When initially bare Ag(111), after adsorbing 4.6 F per nm² (0.86 nm² cell) is calculated with rev-vdW-DF2//r²SCAN+rVV10 (remark: r2SCAN+rVV10 missed its lab check on level shifts), the work function is 6.16 eV and the modification-induced work function change, ΔΦ is 1.42 eV.
When the clean Rh(100) surface after uptake of 10.5 Br atoms/nm² (surface area of 1.15 nm² per cell) is calculated with rev-vdW-DF2//r²SCAN+rVV10 (remark: a rebuilt layer, which a real surface needn't reach; r2SCAN+rVV10 missed its lab check on level shifts; r2SCAN+rVV10's magnetism here may be an artefact), the work function is 6.22 eV and the modification-induced work function change, ΔΦ is 0.84 eV.
We ran rev-vdW-DF2 on N adlayer on the Al-terminated Ni2Al3(10-11) surface (in-plane cell area 1.21 nm²) (remark: the surface itself rearranges) and found that its Φ at 10.8 adsorbates per nm² is 4.28 eV and its adsorbate Bader charge, averaged over the adlayer, at 10.8 adsorbates/nm² is -2.26 e.
When a freestanding 1.17 nm thick membrane with (01-11) surface orientation, made of trigonal Ta2N (space group P-3m1) (15 atomic layers, Ta termination top and bottom, bulk-truncated d12(Ta–N) = 0.18 Å) is calculated with r²SCAN (remark: this method missed its lab check on elements' work functions), the work function is 3.71 eV.
We ran RPBE on rescaled r²SCAN geometries on a freestanding 3.15 nm thick membrane with (100) surface orientation, made of cubic PtAl2 (space group Fm-3m) (21 atomic planes, top and bottom surfaces terminated by aluminum) (remark: this method missed its lab check on elements' work functions) and found that its work function is 3.89 eV.
We ran rev-vdW-DF2 on an adlayer of IrCp on Ir(100) (1.19 nm² cell) and found that its Φ at 0.8 adsorbates per nm² is 4.67 eV, its adsorbate Bader charge, averaged over the adlayer, at 0.8 adsorbates/nm² is 0.28 e, its Φ at 1.7 adsorbates per nm² is 4.11 eV, its adsorbate Bader charge, averaged over the adlayer, at 1.7 adsorbates/nm² is 0.19 e, its Φ at 2.5 adsorbates per nm² is 3.94 eV and its adsorbate Bader charge, averaged over the adlayer, at 2.5 adsorbates/nm² is 0.11 e.
When a freestanding 1.75 nm thick membrane with (0001) surface orientation, made of hexagonal TaSi2 (space group P6_222) (thickness of 8 atomic planes) is calculated with r²SCAN (remark: this method missed its lab check on elements' work functions), the work function is 4.20 eV.
We ran PBEsol on rescaled r²SCAN geometries on a freestanding [100]-oriented nanowire, 1.02 nm in diameter, of cubic HfN (space group Fm-3m) (32 atoms/cell, cell formula Hf16N16) (remark: this method missed its lab check on elements' work functions) and found that its work function is 2.42 eV.
We ran r²SCAN+rVV10 on a restructured form of adsorbate-free C54-TiSi2(001) after adsorbing 0.6 O per nm² (surface area of 1.57 nm² per cell) (remark: a rebuilt layer, which a real surface needn't reach) and found that its work function is 4.50 eV and its modification-induced work function change, ΔΦ is 0.00 eV.
When a freestanding 1.1 nm thick membrane with (0001) surface orientation, made of hexagonal NbSi2 (space group P6_222) (thickness of 5 atomic planes) is calculated with RPBE on rescaled r²SCAN geometries (remark: this method missed its lab check on elements' work functions), the work function is 3.96 eV.
We ran PBEsol on rescaled r²SCAN geometries on a freestanding 0.23 nm thick membrane with (0001) surface orientation, made of hexagonal Ti (space group P6_3/mmc) (1-atom-thick layer) (remark: this method missed its lab check on elements' work functions) and found that its work function is 4.15 eV.
When the clean Nb(110) surface after uptake of 6.5 O atoms/nm² (surface area of 0.92 nm² per cell) is calculated with rev-vdW-DF2//r²SCAN+rVV10 (remark: r2SCAN+rVV10 missed its lab check on level shifts), the work function is 4.39 eV and the modification-induced work function change, ΔΦ is -0.33 eV.
When a freestanding 2.93 nm thick membrane with (100) surface orientation, made of orthorhombic TiSi (space group Pnma) (36 atomic layers, Ti termination top and bottom, bulk-truncated d12(Ti–Si) = 0.86 Å) is calculated with r²SCAN (remark: this method missed its lab check on elements' work functions), the work function is 2.87 eV.
When initially bare Ru(10-10), after adsorbing 2.2 Br per nm² (0.92 nm² cell) is calculated with r²SCAN+rVV10 (remark: its electronic state is in doubt; r2SCAN+rVV10's magnetism here may be an artefact; this method missed its lab check on level shifts), the work function is 5.07 eV and the modification-induced work function change, ΔΦ is 0.21 eV.
We ran RPBE//r²SCAN+rVV10 on initially bare ZrN(100), after adsorbing 2.4 I per nm² (0.84 nm² cell) and found that its work function is 4.36 eV and its modification-induced work function change, ΔΦ is 2.23 eV.
We ran RPBE//r²SCAN+rVV10 on the clean Ta(110) surface after uptake of 4.3 Cl atoms/nm² (surface area of 0.92 nm² per cell) (remark: r2SCAN+rVV10 missed its lab check on level shifts) and found that its work function is 4.09 eV and its modification-induced work function change, ΔΦ is -0.54 eV.
We ran r²SCAN on a freestanding [0001]-oriented nanowire, 0.63 nm in diameter, of trigonal Pd2Al3 (space group P-3m1) (10 atoms/cell, cell formula Al6Pd4) (remark: this method missed its lab check on elements' work functions; counted from a Fermi level inside its gap) and found that its work function is 4.41 eV.
When initially bare NiSi(010), in the setting Pnma, whose b is the shortest axis, after adsorbing 10.6 O per nm² (1.13 nm² cell) is calculated with RPBE//r²SCAN+rVV10 (remark: a rebuilt layer, which a real surface needn't reach; the starting surface has a lower form), the work function is 5.66 eV and the modification-induced work function change, ΔΦ is 1.12 eV.
When a freestanding [2-1-10]-oriented nanowire, 0.74 nm in diameter, of hexagonal Re (space group P6_3/mmc) (8 atoms per period) is calculated with PBEsol on rescaled r²SCAN geometries (remark: this method missed its lab check on elements' work functions; partly reconstructed from the ideal cut), the work function is 4.72 eV.